Simulation summary

With WC, we obtain for a (110) slab of ordered Hg0.5Zn0.5S0.5Se0.5 (P2221) (16.3 Å thin film) (remark: doubtful: it includes the strain energy of another functional's geometry) a surface energy of 0.3 J/m².
With HISS+SOC, we obtain for a (010) slab of ordered GaP0.2As0.6Sb0.2 (Cm) (4.0 Å thin film) (remark: doubtful: it includes the strain energy of another functional's geometry) a surface energy of 0.6 J/m².
Calculations on a (11-20) slab of ordered Hf0.5Zr0.5B2 (P6/mmm) (9.4 Å thin film) with HISS+SOC (remark: doubtful: it includes the strain energy of another functional's geometry) yield a surface energy of 4.1 J/m².
Calculations on a (010) slab of Co4Pt3Ni (Immm) (3.7 Å thin film) with EAM (force field) yield a surface energy of 2.6 J/m².
With HSE, we obtain for a (001) slab of ordered Cd0.8Hg0.2O (I4/m) (7.1 Å thin film) (remark: doubtful: it includes the strain energy of another functional's geometry) a surface energy of 0.6 J/m².
With HSE12s, we obtain for a (010) slab of AuZn5 (P21/m) (16.0 Å thin film) (remark: doubtful: it includes the strain energy of another functional's geometry) a surface energy of 0.9 J/m².
With MACE-MPA-0 (machine-learned potential), we obtain for a (100) slab of Cs3PtO4 (I4/mmm) (10.1 Å thin film) a surface energy of 0.4 J/m².
Calculations on the (100) surface of MgTi2Pt2 (P4/mbm) (7.5 Å film) with HSE (remark: doubtful: it includes the strain energy of another functional's geometry) yield a surface energy of 2.3 J/m².
With GGA-PBEsol, we obtain for a (110) slab of Ba2CaTeO6 (Fm-3m) (11.8 Å thin film) a surface energy of 1.1 J/m².
Calculations on the (11-20) surface of Y2Ga2Se (R-3m) (8.2 Å film) with WC (remark: doubtful: it includes the strain energy of another functional's geometry) yield a surface energy of 1.3 J/m².
With optPBE-vdW, we obtain for a (110) slab of SrY3In2 (Pmc21) (9.3 Å thin film) (remark: doubtful: it includes the strain energy of another functional's geometry) a surface energy of 1.0 J/m².
With PET-OMAD-S (machine-learned potential), we obtain for a (100) slab of TaNb2Si2 (P4/mbm) (13.4 Å thin film) a surface energy of 2.7 J/m².
With DFT-LDA, we obtain for a (110) slab of MgIr4 (I4/m) (8.6 Å thin film) (remark: doubtful: it includes the strain energy of another functional's geometry) a surface energy of 4.0 J/m².
Calculations on a (100) slab of Y8RuCu2 (C2/m) (8.1 Å thin film) with HISS (remark: doubtful: it includes the strain energy of another functional's geometry) yield a surface energy of 1.3 J/m².
Calculations on a (110) slab of Zr2Ni2GeSb (I-42d) (6.3 Å thin film) with r2SCAN+rVV10 yield a surface energy of 1.9 J/m².
Calculations on a (100) slab of Y2InSn2 (P4/mbm) (3.9 Å thin film) with HSE (remark: doubtful: it includes the strain energy of another functional's geometry) yield a surface energy of 1.0 J/m².
With r2SCAN+SOC, we obtain for a (10-10) slab of Zr3RuZn2 (P-3m1) (4.0 Å thin film) (remark: doubtful: it includes the strain energy of another functional's geometry) a surface energy of 1.9 J/m².
With PET-OMat-S (machine-learned potential), we obtain for a (010) slab of NiAgIn2 (Imm2) (8.6 Å thin film) (remark: doubtful: the cells may differ in a second way, such as a distortion that only some of them made, so their differences needn't come from the stated change) a surface energy of 0.7 J/m².
With HSEsol, we obtain for the (100) surface of Hf2CoGe2 (P4/mbm) (9.3 Å film) (remark: doubtful: it includes the strain energy of another functional's geometry) a surface energy of 2.0 J/m².
With HSE, we obtain for a (11-20) slab of Hf4BiAsP2 (P-6m2) (5.6 Å thin film) (remark: doubtful: it includes the strain energy of another functional's geometry) a surface energy of 1.6 J/m².
Calculations on a (110) slab of Au3Sn2Ge2 (C2/m) (11.3 Å thin film) with PET-OMat-S (machine-learned potential) yield a surface energy of 0.4 J/m².
With GGA-PBEsol, we obtain for a (110) slab of AuCuSi (F-43m) (10.1 Å thin film) a surface energy of 1.1 J/m².
With r2SCAN+rVV10, we obtain for the (111) surface of Ni6In2N (Fm-3m) (4.3 Å film) a surface energy of 1.6 J/m².
Calculations on a (100) slab of Pd3Au3Cu2 (Immm) (9.8 Å thin film) with vdW-DF3-opt2 (remark: doubtful: it includes the strain energy of another functional's geometry) yield a surface energy of 1.7 J/m².